r²SCAN predicts that BaRu4P12 (space group Im-3) has a ⟨q_Bader⟩(Ba) of 1.29 e, a ⟨q_Bader⟩(Ru) of 0.09 e and a ⟨q_Bader⟩(P) of -0.14 e. r²SCAN gives Y11In6Ge4 (space group I4/mmm) a ⟨q_Bader⟩(Y) of 1.56 e, a ⟨q_Bader⟩(In) of -1.38 e and a ⟨q_Bader⟩(Ge) of -2.20 e. r²SCAN gives the Ag-Zn-Ga compound AgZnGa5 (space group C2/c) a ⟨q_Bader⟩(Ag) of -0.50 e, a ⟨q_Bader⟩(Zn) of 0.02 e and a ⟨q_Bader⟩(Ga) of 0.10 e. r2SCAN+rVV10 gives K3Mg2Cl6F (space group I4/mmm) a ⟨q_Bader⟩(K) of 0.87 e, a ⟨q_Bader⟩(Mg) of 1.76 e, a ⟨q_Bader⟩(Cl) of -0.87 e and a ⟨q_Bader⟩(F) of -0.92 e. r²SCAN gives the scandium gold silicide ScAu6Si2 (space group P4/mmm) a ⟨q_Bader⟩(Sc) of 1.67 e, a ⟨q_Bader⟩(Au) of -0.44 e and a ⟨q_Bader⟩(Si) of 0.49 e. r²SCAN gives the Ba-La-Rh compound Ba2LaRh9 (space group R-3m) a ⟨q_Bader⟩(Ba) of 1.10 e, a ⟨q_Bader⟩(La) of 1.63 e and a ⟨q_Bader⟩(Rh) of -0.42 e. r²SCAN predicts that LuCuSeS (space group P3m1) has a ⟨q_Bader⟩(Lu) of 1.94 e, a ⟨q_Bader⟩(Cu) of 0.45 e, a ⟨q_Bader⟩(Se) of -1.13 e and a ⟨q_Bader⟩(S) of -1.26 e. r2SCAN+rVV10 gives CsAt2 (space group I4/mmm) a ⟨q_Bader⟩(Cs) of 0.80 e and a ⟨q_Bader⟩(At) of -0.40 e.